First-principles data

Within rev-vdW-DF2, ZrHF$_{3}$ adsorbed on Al-terminated D023-ZrAl$_{3}$(110) (remark: this method missed its lab check) is found to have a formation energy referenced to solid Zr and gas-phase HF and H$_{2}$ of -6.79 eV. Within DD-PBE0, Cl on O's site in amorphous In-Ga-Zn oxide (In:Ga:Zn = 3:2:1) (at an O site originally bonded to Ga at 1.89 Å, Zn at 1.94 Å, In at 2.18 Å, In at 2.49 Å, Fermi level at the conduction band minimum, against ½Cl2 and ½O2) (remark: a learned potential made the glass; not checked against measurements; one site in one model; includes a lasting rearrangement of the glass) is found to have a defect formation energy, q = +1 of 2.30 eV. Within DFT (r2SCAN), N on O's site near the interface of SiO2 on the polar faces of GaN (1.3 Å into the amorphous SiO2 from interface 1, the Ga face, (0001), of GaN against SiO2, at a site bonded to 1 Ga + 1 Si, Fermi level at the VBM of GaN, against N2 molecules and O2 molecules) (remark: one site in one model; includes a wider rearrangement of the stack; not checked against measurements) is found to have a formation energy (q = +2) of 4.44 eV. interstitial O near the interface of amorphous HfO2 on amorphous Al2O3 (3.2 Å into the amorphous HfO2 from interface 2, bonded to 1 Al + 1 Hf + 1 O at charge +2, bonded to 1 Al + 2 Hf at charge -2, Fermi level at the VBM of amorphous HfO2, against O2 molecules) was studied in hybrid DFT (HSE06) (remark: one site in one model; its depth differs with its charge; not checked against measurements), where its formation energy (q = -2) equals 4.49 eV.